Calculated properties

Compound, Space group, Case, Theory, Remark, "Ir site-projected magnetic moment inside the PAW augmentation sphere, defect charge 0 [μ_B]"
orthorhombic MgZnO2, "Pmc21, orthorhombic", "iridium incorporated on the zinc sublattice, alloy with ordered site occupancies", DFT-r2SCAN, the spin is unsure, 2.10